We ran PBEsol on Fe2 Mn1 Ni2 Pt1 (P4mm, #99) ((001) plane strained biaxially by +2%, remaining dimensions unchanged) (remark: doubtful) and found that its magnetic moment is 0.00 μB per atom.
When Rh4CoSi2 (R-3m) (spins 120° spiral) is calculated with PBEsol, the magnetic moment is 0.00 μB per atom.
When Cr1 Pt2 V1 (P4/mmm, #123) is calculated with PBEsol (remark: doubtful: the run may have ended in a false, metastable or unconverged electronic or spin state), the magnetic moment is 0.00 μB per atom.
When RuCo2Ni (Cm) (+1.5% biaxial strain in the (010) plane) is calculated with PBEsol, the magnetic moment is 0.82 μB per atom.
When CuAl$_{2}$O$_{4}$ spinel is calculated with WC, the magnetic moment is 0.14 μB per atom.
When FeZn2InN (P4/mmm) is calculated with rMGGAC (remark: not the ground state), the magnetic moment is 0.58 μB per atom.
When Ir3 Mn2 Mo1 (C2/m, #12) is calculated with r2SCAN (remark: not the ground state; doubtful: a reported test of magnetic order or of stability may not show what is said of it), the magnetic moment is 0.95 μB per atom.
When Cr2 Fe1 Ga1 N1 (P4/mmm, #123) is calculated with PBEsol+SOC, the magnetic moment is 0.28 μB per atom.
We ran rev-vdW-DF2 on MgVI4 (C2/m) (spins up-up-down) and found that its magnetic moment is 0.17 μB per atom.
When F6 Fe1 In1 (R$\bar{3}$m, #166) is calculated with optPBE-vdW (remark: not the ground state), the magnetic moment is 0.62 μB per atom.
When Ba4NiAgO8 (Cmmm) (+2% uniaxial strain along [100]) is calculated with r2SCAN, the magnetic moment is 0.05 μB per atom.
When F6 Li1 Ni1 Rb2 (Fm$\bar{3}$m, #225) (magnetic moments reversed on every other (001) plane) is calculated with r2SCAN, the magnetic moment is 0.00 μB per atom.
When Al3 B1 Co6 Y2 (P$\bar{6}$m2, #187) (uniaxial [0001] strain of -1%) is calculated with r2SCAN (remark: doubtful), the magnetic moment is 0.31 μB per atom.
When EuSrTi2O6 (I-42m) (+1.5% biaxial strain in the (001) plane, other dimensions held) is calculated with PBEsol, the magnetic moment is 0.68 μB per atom.
We ran AM05 on Ba1 C2 Co1 O6 (R$\bar{3}$m, #166) (ferromagnetic) and found that its magnetic moment is 0.30 μB per atom.
When Au1 Co1 Ni8 Sn2 (P3m1, #156) is calculated with TM, the magnetic moment is 0.22 μB per atom.
We ran PBEsol on Mg2IrO4 (P2/m) and found that its magnetic moment is 0.03 μB per atom.
We ran SOGGA11 on Cr1 Ge1 Mn2 S6 (R3, #146) (uniaxial [0001] strain of +4.5%) and found that its magnetic moment is 0.60 μB per atom.
We ran HSEsol on Fe1 Mn5 Pt6 (C2/m, #12) (remark: not the ground state) and found that its magnetic moment is 2.19 μB per atom.
When Br2 Cr1 (C2/m, #12) is calculated with HSE06, the magnetic moment is 0.00 μB per atom.
When Ag1 Fe8 (I4/mmm, #139) (-1.2% (001) biaxial strain) is calculated with PBEsol, the magnetic moment is 2.17 μB per atom.
We ran PBEsol on Ag1 Co1 Cu1 Pt1 (Pmm2, #25) (lattice fixed to that of CoNiAgCu) and found that its magnetic moment is 0.38 μB per atom.
When Mn3Pt2Fe3 (R-3m) (at 1.5 GPa) is calculated with HSE06 (remark: not the ground state; doubtful: the run may have ended in a false, metastable or unconverged electronic or spin state), the magnetic moment is 2.21 μB per atom.
When Ag1 Cu1 Mn4 Pt2 (C222, #21) ((001) plane strained biaxially by +3%, remaining dimensions unchanged) is calculated with r2SCAN (remark: doubtful: the result may have an error that comes from the set-up or the analysis), the magnetic moment is 0.00 μB per atom.
When Te2 V1 (Pa$\bar{3}$, #205) is calculated with rVV10, the magnetic moment is 1.00 μB per atom.
We ran PBEsol on TaVCo6 (Pmm2) and found that its magnetic moment is 0.36 μB per atom.
We ran optB88-vdW+SOC on ThSi2-type PuSi$_{2}$ (remark: not the ground state) and found that its magnetic moment is 1.52 μB per atom.
When Mn2Ni3AlS8 (R-3m) is calculated with r²SCAN+rVV10, the magnetic moment is 0.46 μB per atom.
When Al5 Co2 Ni2 Rh1 (P4mm, #99) is calculated with WC (remark: doubtful), the magnetic moment is 0.09 μB per atom.
We ran LDA on Cl1 Co1 F1 (P2$_{1}$/m, #11) (parallel spin alignment) and found that its magnetic moment is 1.00 μB per atom.
When Mn1 Nb3 (P4/nmm, #129) is calculated with MGGAC (remark: not the ground state), the magnetic moment is 0.75 μB per atom.
When Fe1 In3 Ir4 (P4/mmm, #123) (+1.2% (001) biaxial strain) is calculated with r2SCAN, the magnetic moment is 0.58 μB per atom.